DFT results

formula	case	theory	Bader charge of Ge (ground state) [e]	change in the Bader charge of Ge (from the perfect crystal) [e]
alpha-Ge	Hᵢ-In_Ge pair, at the measured lattice, charge 0, atom: Ge with 3 Ge at 2.42 to 2.44 Å and 1 In at 2.52 Å, 2.5 Å from the defect	r2SCAN	-0.14	-0.14